Task: estimate the DFT (LDA) result for layered hexagonal (held flat) AlN with Mg on 16.7% of the cation sites and Hf on 16.7% of the cation sites (clamped to the wurtzite phase's (0001) plane at +2% biaxial strain, one quasi-random Al32Mg8Hf8N48 cell) (remark: not checked against measurements).
Answer: unit-cell edge length a 3.283 Å and lattice parameter c 4.364 Å

Q: What does ωB97M-V on a saddle from the learned potential OrbMol-v2 give for the reaction of MoHF₅ with H₂ to form MoH₂F₄ and HF in the gas phase (remark: not checked against measurements; DFT didn't confirm this saddle)?
A: The singlet TS electronic energy with respect to the isolated reactants is 89.5 kJ/mol.

Task: estimate the DFT-r2SCAN result for an O atom (bonded to 4 In; 3.34 Å from the defect) at interstitial H (charge -1; as a hydroxyl; nearest metals Zn at 2.4 Å, In at 2.8 Å, In at 2.9 Å, In at 3.0 Å and In at 3.1 Å) in amorphous oxide of In and Zn in the atomic ratio 2:1 (remark: such values missed their lab check; a learned potential made the glass; metals trap two of the electrons, and in HSE06 such forms are almost never as stable as charge +1).
Answer: oxygen-17 quadrupolar coupling C_Q 1.16 MHz and quadrupole asymmetry parameter η 0.74

Q: What does TASK give for N substituting for O near the a-HfO₂/a-InGaZn₄O₇ interface (at a depth of 2.8 Å in amorphous HfO₂ from interface 2, with 3 Hf and 1 Zn nearest neighbors) (remark: one site in one model; includes a wider rearrangement of the stack; not converged with the cell's size; the same calculation in HSE06 missed its lab check)?
A: The Fermi level above the amorphous InGaZn₄O₇ VBM at which charge states +5 and +2 have equal formation energy is 0.90 eV, the Fermi level above the amorphous InGaZn₄O₇ VBM at which charge states +2 and +1 have equal formation energy is 1.02 eV and the Fermi level above the amorphous InGaZn₄O₇ VBM at which charge states +1 and -1 have equal formation energy is 1.12 eV.